With r2SCAN+rVV10, we obtain for Cs2AgPdI5 (Amm2, No. 38) a calculated least direct gap of 0.88 eV.